At the spin-polarised G0W0@r²SCAN (with r²SCAN+U's spin-orbit coupling added) level, double perovskite CuSr2TeO6 (start: r²SCAN) shows a G0W0 quasiparticle band gap including spin-orbit coupling (r2SCAN starting point) of 2.38 eV, a CBM exchange splitting Δ_ex (G₀W₀/r²SCAN + SOC) of 0.00 eV and an E(lowest empty d) − E_CBM (G₀W₀/r²SCAN + SOC) of 0.00 eV.